DFT results

At the WC level, B2 CoGa [Pm-3m, no. 221] (15 GPa) shows a density of states within about 0.2 eV of the Fermi energy of 0.646 states/eV per atom and an average band velocity magnitude at EF of 2.770 10⁵ m/s.
At the LDA (VWN) level, PbPtU [P-62m, no. 189] shows a density of states within about 0.2 eV of the Fermi energy of 2.761 states/eV per atom, a degree of spin polarisation around EF of 80.71 % and a maximum atom-resolved spin moment of 2.264 Bohr magnetons.